Simulation summary

Compound & Case & Method & Remark & IIR per cell (E ⊥ surface) [km/mol] \\
\hline
Mo(110) with O occupying threefold hollows at half-monolayer coverage, (2×1) & band of the bend of SH bonded to three Mo (the higher in wavenumber of 2 such; one mode per cell) at the reacting site after the step H2S → SH* + H* (H2S dissociates at a bond to H), slab model with a cell area of 1.1 nm² & rev-vdW-DF2 & not checked against measurements; the product may have lower forms & 6.7 \\